compound	case	functional	remark	result
non-crystalline SiO2 with 4.1 surface OH groups per square nanometer	reaction O-H* + Hf(NO3)4 → O-Hf(NO3)3* + HNO3 at a full inhibitor layer of (dimethylamino)trimethylsilane (bound by SiMe3(NMe2) + H* → SiC3H9* + C2H7N; 2.8 per nm²), less one molecule per cell,, surface cell area 1.45 nm²	r2SCAN+rVV10	one patch of a glass that a learned potential made; the slab has a lower form	shorter of the two reacting H-O distances at the TS 1.18 Å; d_long(H-O) of the reacting pairs at the TS 1.24 Å; shortest reacting Hf–O bond distance in the transition-state structure, of 3 2.18 Å; reacting Hf-O distance at the transition state, longest of 3 3.47 Å
W(110) (clean surface)	reaction [C4H9O3P]H* + MoO2Cl2 → [C4H9O3P]MoOCl2(OH)* at a full inhibitor layer of butylphosphonic acid (bound by BuPO3H2 → PC4H10O3* + ½ H2; 5.4 per nm²), less one molecule per cell,, surface cell area 1.48 nm²	r2SCAN+rVV10	its electronic state is in doubt; the reference layer relaxed to a lower form	shorter of the two reacting H-O distances at the TS 1.15 Å; d_long(H-O) of the reacting pairs at the TS 1.23 Å; r‡(Mo–O) for the reacting atoms 2.84 Å
a-Si3N4 slab terminated by NH2 (4.3 nm⁻²) and NH (4.3 nm⁻²)	reaction N-H* + Hf(MeCp)2Me(OMe) → N-Hf(MeCp)2Me* + MeOH (Hf(MeCp)2Me(OMe) = methoxo(methyl)bis(methylcyclopentadienyl)hafnium) at a full inhibitor layer of acetic acid (bound by AcOH + NH2* → C2H3O2* + NH3; 4.3 per nm²), less one molecule per cell,, surface cell area 1.16 nm²	r2SCAN+rVV10	a spectator ligand has slipped on or left its metal; one patch of a glass that a learned potential made; the slab has a lower form	r‡(H–O) for the reacting atoms 1.10 Å; r‡(Hf–N) for the reacting atoms 2.44 Å; r‡(N–H) for the reacting atoms 1.47 Å; r‡(Hf–O) for the reacting atoms 2.11 Å